compound & system & theory & remark & result \\
\hline
CHCO* dissociation into CH* and CO* on Ir(111) & - & rev-vdW-DF2 & not checked against measurements & ΔE_rxn (species adsorbed separately) -1.31 eV \\
gas-phase dissociative electron attachment e⁻ + TiCl3(OtBu) → TiCl3 + OtBu⁻ & - & PBE0-D3(BJ)//ωB97X-D3(BJ) & not checked against measurements & thermochemical threshold at 0 K 2.43 eV \\
gas-phase reaction RhCp(cod) + H2 → RhH(cod) + CpH & cod: 1,5-cyclooctadiene & ωB97M(2)//PBE0-D3(BJ) & not checked against measurements; the saddle lies below the separated products; oxidative addition wasn't searched & ΔH‡ (298 K), one step, relative to separated reactants 170.8 kJ/mol \\
amorphous Ta2O5 surface bearing 4.7 OH groups per nm² & MoO2Cl2 adsorbed on a full inhibitor layer of bis(dimethylamino)dimethylsilane (bound by SiMe2(NMe2)2 + H* → SiC4H12N* + C2H7N; 3.1 per nm²), less one molecule per cell,, 1.27 nm² periodic slab, gas held at 10 Pa & transition-state theory on optB88-vdW//r²SCAN+rVV10 & not checked against measurements; a better pose may have been missed; one patch of a glass that a learned potential made; the slab has a lower form; with estimated vibrations & base-10 logarithm of the equilibrium fractional coverage of the intact adsorbate at 400 °C, without reactions -9.0 \\
wurtzite AlN with Ca on 12.5% of the cation sites and Ge on 12.5% of the cation sites & stress-free, one quasi-random Al36Ca6Ge6N48 cell & r2SCAN & the same calculation in r2SCAN+rVV10 missed its lab check & ε∞ perpendicular to c 4.56; ion-clamped dielectric constant parallel to c 4.69 \\
bond scission of adsorbed CH2CH(CH2)O that gives CH2CHCH2* and O* on molybdenum (321) & - & rev-vdW-DF2 & not checked against measurements & ΔE_rxn (species adsorbed separately) -1.63 eV \\
wurtzite AlN with In on 4.17% of the cation sites and Gd on 4.17% of the cation sites & stress-free, one quasi-random Al44In2Gd2N48 cell & r2SCAN & the same calculation in r2SCAN+rVV10 missed its lab check & ε∞ perpendicular to c 4.44; ion-clamped dielectric constant parallel to c 4.61 \\
the aqueous equilibrium [Ru(H2O)6]²⁺ + C6H5N3 ⇌ [Ru(C6H5N3)(H2O)5]²⁺ + H2O & ligand, in any protonation state: benzotriazole & PBE0-D3(BJ)/SMD//B3LYP-D4 with no outer waters & the same calculation in ωB97M-V/SMD missed its lab check; the method's mean absolute error on like measurements is 8.8 log units & binding constant expressed as log10 K at 25 °C 9.8 \\